Computed values

- AlGaSb2 (P-4m2, no. 115), Ti at the Ga position, ordered structure, atoms exchanged with the bulk elements: rev-vdW-DF2 with HSE06 band edges (remark: not checked against measurements) ΔH_f (E_F = E_VBM + E_g/2) 1.12 eV, most stable charge state with the Fermi level at midgap 0.00 e
- wurtzite gallium(III) nitride, complex formed by As at the N position and Li in an interstitial position, charge +1, atom: Li with 3 N at 1.98 to 2.00 Å, 6 Ga at 2.35 to 2.45 Å and 1 As at 2.56 Å, part of the defect: r2SCAN ΔSCF (remark: such values missed their lab check, which had only other elements) Li 1s XPS chemical shift vs. Li on the Ga site (q = -2) 3.81 eV, initial-state contribution to the Li 1s core-level shift relative to substitutional Li on the Ga site in charge state -2 4.32 eV, final-state contribution to the Li 1s core-level shift relative to Li on the Ga site in charge state -2 -0.51 eV
- a shorted capacitor of wurtzite Al0.67Sc0.33N (0001) between Pt(111) electrodes, 8 cation planes thick, ordered alloy with zigzag chains of the rarer cation, fcc Pt strained to fit the film, abrupt single-domain model, with Mo in place of the metal of the electrode's first plane at its top interface, polarized toward the top interface: LDA on r2SCAN+rVV10 geometries (remark: not checked against measurements; an electrode reconstructed) internal electric field along the film normal (positive along the polarization) -1.7 MV/cm
- fluorinated monoclinic HfO2(-111), with 18.3 F per nm², reaction HfCl2* + F* + SiCl4(g) → HfCl3* + SiFCl3(g) at a top Hf atom (originally bonded to 6 F; already out on the surface, 6.3 Å from its lattice site), in a rebuilt form of the surface, 1.31 nm² cell: ωB97M-V//r2SCAN+rVV10 (remark: not checked against measurements; the surface has many rebuilt forms, and lower ones may exist; the surface is metastable, as it has a lower form) reaction energy of the ligand's uptake -0.28 eV
- amorphous In-Ga-O with In:Ga = 2:1, O atom (bonded to 3 In and 1 Ga; 2.89 Å from the defect) at an O vacancy with one H 4.4 Å away (charge +1; as H on metal; the missing O was bonded to 1 In and 2 Ga; the metals nearest to the vacant site are Ga at 2.1 Å, Ga at 2.5 Å, In at 2.7 Å, In at 3.1 Å and Ga at 3.2 Å): HSE06 on r2SCAN geometries (remark: such values missed their lab check; a learned potential made the glass) C_Q(¹⁷O) 3.49 MHz
- reaction HCl* → Cl* + H* on Ru/Si-terminated CsCl-type RuSi(110) precovered with 3.1 Cl per nm², A = 0.97 nm²: optB88-vdW//rev-vdW-DF2 (remark: the same calculation in rev-vdW-DF2 missed its lab check on clean surfaces' barriers; an adsorbed state may be short-lived) energy barrier for the surface reaction from the adsorbed initial state 0.10 eV
- RuAl(110) with 1.0 bromine atoms per square nanometre on the terrace, etch step *RuBr + *Br → RuBr2(g) (the Ru is an adatom, and takes Br from the terrace), cell area 1.00 nm²: r2SCAN+rVV10 (remark: not checked against measurements; a higher saddle may lie on the way; its electronic state is in doubt; r2SCAN+rVV10's magnetism here may be an artefact) E_a,rev (from the adsorbed products) 0.35 eV
- diffusion of the pair of substitutional Cl and a vacancy on Si sites in bulk MnP-type NiSi: DFT-r2SCAN (remark: not checked against measurements) migration energy 1.45 eV
- hydroxylated monoclinic ZrO2(-111), with 4.5 bridging OH per nm², N atom (bonded to 3 F, and to Zr of the surface) of intact adsorbed NF3, coverage 0.75 per nm²: r2SCAN ΔSCF on r2SCAN+rVV10 geometries (remark: not checked against measurements; at best metastable, as a reacted form is lower; functionals disagree widely) initial-state term of ΔE_B(N 1s) relative to N attached to 3 F in NF3 gas 0.63 eV
- an O vacancy in amorphous SnO2, mean over 16 sites with 3 Sn around the O site: DFT-HSE06 (remark: a learned potential made the glass; probably too shallow; leaves out levels buried in the valence band; some of its traps are shallow in r2SCAN, and may ionise in a larger cell) occupied KS defect level relative to the CBM, charge state 0 -0.88 eV
- the aqueous cleavage of the Si-O bond of Si(GeH3)3-OH (a cluster model of SiGe) by water (helped by H3PO4), 3 further explicit waters, etchant at 1 mol/L, associative path: LC-ωPBE-D3(BJ)/SMD//B3LYP-D4 (remark: this method missed its lab check; the change with temperature is unreliable) log₁₀(k_TST/s⁻¹) per bond (80 °C, [etchant] = 1 M) 0.3, log₁₀(k_TST/s⁻¹) per bond (160 °C, [etchant] = 1 M) 0.7
- Ta(NMe2)5 adsorbed on Ge(100)-(2×1), with one H on each dimer atom, coverage 0.78 per nm², reacted: TaC10H31N5 (with H from the surface, on Ge): rev-vdW-DF2//r2SCAN+rVV10 (remark: not checked against measurements; other products may be lower) energy change on reactive adsorption of the gas-phase molecule (negative if exothermic) -1.07 eV
- the reaction Al(C2H5)2(Cp)* → Al(C2H5)(Cp)* + C2H5* on Al-terminated Ni2Al3(10-11): r2SCAN+rVV10//rev-vdW-DF2 (remark: this method puts whole depositions too far uphill; an adsorbate's ring lies on the surface, and has nearly left its metal) surface reaction energy ΔE, each adsorbate in its own cell -0.54 eV
- GaAlAs2:Zn (P-4m2, 12.5% of Al sites, [Zn] = 1.4×10²¹ cm⁻³), atomically ordered alloy, neutral dopants on a regular lattice, r2SCAN cell of the dopant-free crystal, SOC off: HSE06 on r2SCAN geometries (remark: not checked against measurements) band velocity renormalization v/v_undoped at the Fermi surface (corrected for Brillouin-zone folding) 1.02, unfolded-band spectral weight at k_F 83 %, Zn contribution to the band at the Fermi level 4.3 %, projected weight of the undoped band on the atom to be replaced, at the Fermi surface 1.1 %
- amorphous oxide with a metal composition of In:Ga:Zn = 3:1:1, O atom (bonded to 3 In and 1 Zn; 2.99 Å from the defect) at interstitial H (charge -1; as a hydroxyl; nearest metals Zn at 2.4 Å, Zn at 2.7 Å, In at 2.7 Å, In at 2.9 Å and In at 2.9 Å): LAK on r2SCAN geometries (remark: such values missed their lab check; a learned potential made the glass; metals trap two of the electrons, and in HSE06 such forms are almost never as stable as charge +1; includes a lasting rearrangement of the glass) C_Q(¹⁷O) 2.27 MHz
- Nb at the symmetric [1-210] tilt grain boundary with (10-13) boundary plane in hcp Ru, solute coverage of one atom per 0.67 nm²: RPBE (remark: only its sign in r2SCAN was checked against measurements) change in ideal work of separation per segregant atom, Rice-Wang thermodynamic model, segregant at its most favourable site on either fracture surface (negative if embrittling) 0.15 eV